Calculated properties

Compound  Symmetry  System  Functional  Remark  Result
InSbS  No. 12  two-dimensional crystal, 1 layer thick  LDA  -  cleavage energy 0.25 J/m2
hafnium germanide (Hf3Ge2)  No. 127  W_Hf center (6-fold site), 1 of 18 replaced  r2SCAN  -  density of states within about 0.4 eV of the Fermi level 0.556 states/eV per atom
NbNi intermetallic  No. 129  -  HSE06  -  bulk modulus 210 GPa
A15-type V3Ge  -  -  vdW-DF3-opt1  -  density of states within about 0.4 eV of the Fermi level 1.281 states/eV per atom
MgCuAgGeO4  No. 82  -  LDA  -  density of states within about 0.4 eV of the Fermi level 0.660 states/eV per atom
Sc2AsS (11-20)  No. 166  thickness t = 9.3 Å  r2SCAN  -  density of states within about 0.2 eV of the Fermi level 0.479 states/eV per atom
HfNb6Mo2 intermetallic  No. 12  (100) face, thickness t = 9.8 Å  PET-OMat-S (machine-learned potential)  -  surface energy 2.63 J/m2
ScZrRuCo intermetallic  No. 99  -  r2SCAN  -  density of states within about 0.2 eV of the Fermi level 0.376 states/eV per atom; mean Fermi velocity 4.624 10⁵ m/s; spin polarisation near the Fermi level 30.70 %
pyrite-type SnO2  Pa-3  -  r2SCAN  -  lattice constant a 5.101 Å
Ti4SiBi2 (101)  No. 140  thickness t = 11.1 Å  HSE06  doubtful: it includes the strain energy of another functional's geometry  surface energy 1.43 J/m2
Sr2Ru3O8  C2/m  (110) surface, 5.4 Å film  PBEsol+SOC  doubtful: it includes the strain energy of another functional's geometry  surface energy 0.82 J/m2
TaMo3C2N2  No. 187  B_C center, 1 of 8 replaced  HSE06  -  substitution energy 0.35 eV